DFT results

a free-standing (010) film of 6 cation layers cut from non-polar orthorhombic (Pbcn) Hf0.5Zr0.5O2, indexed on a 4.9 × 5.7 × 5.2 Å cell, Hf and Zr in alternate planes, with 2 H2O taken up on each face per 26 Å² cell
functional: HSE06 on r2SCAN+rVV10 geometries
remark: the same calculation in r2SCAN+rVV10 missed its lab check; the bare film is only metastable; it may have no barrier to the lower form; only metastable
energy of adsorption on the initially bare film, per H<sub>2</sub>O (negative when energetically favoured): -1.082 eV